Simulation summary

formula & symmetry & system & method & theoretical energy gap [eV] \\
\hline
Mg$_{4}$Pt$_{2}$InAl & P$\bar{6}$m2 & (11$\bar{2}$0)-oriented surface, t$_{film}$ = 6.7 Å & HSEsol & 0.0 \\